Simulation summary

Crystal  Case  Method  Remark  Fragmentation energy, N → 4 + 2 atoms, both fragments adsorbed [eV]  Fragmentation energy, N → 3 + 3 atoms, both fragments adsorbed [eV]
a 6-atom Au cluster on TiN(111), with a full layer of F in the places of the next N  lowest form found, unreacted with the surface  r²SCAN+rVV10  this method missed its lab check; a larger cell may hold a lower, longer shape; rests on an intact structure that is metastable against reacting with the surface; an idealized termination  3.36  4.11